First-principles data

Compound & Symmetry & Case & Theory & Remark & Result \\
\hline
m-hafnia & - & point defect Y_Hf, charge 0, spin 1/2, about C1 symmetry, nucleus: O with 2 Hf at 1.99 to 2.10 Å and 1 Y at 2.16 Å, 2.9 Å from the atom with the most spin & r2SCAN on HSE06 geometries & a lower, rearranged state exists & ¹⁷O quadrupole coupling constant -1.09 MHz; atomic spin population (Voronoi partitioning) 0.042 electrons \\
α-quartz silica & P3221, trigonal & point defect Fe_i, charge +1, spin 3/2, about C2 symmetry, nucleus: O with 2 Si at 1.64 to 1.65 Å and 1 Fe at 2.11 Å, 2.11 Å from the atom with the most spin, mean of 2 alike & r2SCAN on HSE06 geometries & - & ¹⁷O quadrupole coupling constant -4.67 MHz; atomic spin population (Voronoi partitioning) 0.027 electrons \\
corundum (aluminum oxide) & - & point defect Fe_i, charge +3, spin 1/2, about Ci symmetry, nucleus: O with 1 Fe at 1.89 Å and 4 Al at 1.90 to 2.14 Å, 1.89 Å from the atom with the most spin, mean of 2 alike & DD-PBE0 on HSE06 geometries & the sign means little, as η is near 1 & ¹⁷O quadrupole coupling constant -3.03 MHz \\
monoclinic zirconium dioxide & P21/c, monoclinic & point defect Sb_Zr, charge 0, spin 1/2, about C1 symmetry, nucleus: O with 1 Sb at 2.04 Å and 2 Zr at 2.09 to 2.17 Å, 2.04 Å from the atom with the most spin & r2SCAN on HSE06 geometries & this charge is never the stable one & ¹⁷O quadrupole coupling constant -4.41 MHz; atomic spin population (Voronoi partitioning) 0.086 electrons \\
IGZO (InGaZnO4) & P2/m, monoclinic & Hf_In–V_Zn, Ga and Zn ordered in rows, charge 0, spin 1/2, on the In site with 6 O at a mean 2.19 Å, about C1 symmetry, nucleus: O with 1 Hf at 2.00 Å and 2 In at 2.11 Å, 3.06 Å from the atom with the most spin & DD-PBE0 on HSE06 geometries & this charge is never the stable one; the sign means little, as η is near 1 & ¹⁷O quadrupole coupling constant 3.28 MHz \\
wurtzite zinc oxide & P63mc, hexagonal & point defect Au_Zn, charge 0, spin 1/2, about Cs symmetry, nucleus: O with 4 Zn at 1.98 to 2.00 Å, 3.02 Å from the atom with the most spin & r2SCAN on HSE06 geometries & - & ¹⁷O quadrupole coupling constant 0.80 MHz; atomic spin population (Voronoi partitioning) 0.038 electrons \\